Computed values

Task: estimate the hybrid DFT (HSE06) result for a pair made of tungsten replacing hafnium and zirconium replacing hafnium (WHf–ZrHf) in monoclinic hafnium(IV) oxide (P21/c, #14) (charge +1, spin 1/2, about C1 symmetry, nucleus: Hf with 7 O at 2.04 to 2.28 Å, 3.41 Å from the atom with the most spin) (remark: hardly checked against measurements for such a metal; the isotropic part lacks core polarization).
Answer: ¹⁷⁷Hf isotropic hyperfine parameter a_iso 7.45 MHz and dipolar ¹⁷⁷Hf hyperfine coupling constant T (A∥ = a_iso + 2T) 0.66 MHz